{"compound": "PtLaGe₂", "space_group": "Cmcm, orthorhombic", "method": "DFT (r2SCAN)", "formation energy from the elements [eV atom⁻¹]": -1.03}